Calculated properties

PET-OMat-S (machine-learned potential) run on Fe2CoNi4W (P4/mmm), 1 + 1 superlattice finished: elastic constant C44 = 132.3 GPa, Poisson's ratio (Hill average) = 0.284, longitudinal speed of sound in a polycrystal = 5.441 km/s, transverse speed of sound in a polycrystal = 2.987 km/s, elastic Debye temperature = 439.3 K
PET-OMAD-S (machine-learned potential) run on YGaGe (P2/c, no. 13), (2,2) superlattice finished: shear modulus (Hill average) = 38.30 GPa, Young's modulus (Hill average) = 97.30 GPa, Poisson's ratio (Hill average) = 0.270, longitudinal speed of sound in a polycrystal = 4.479 km/s, transverse speed of sound in a polycrystal = 2.513 km/s, elastic Debye temperature = 301.3 K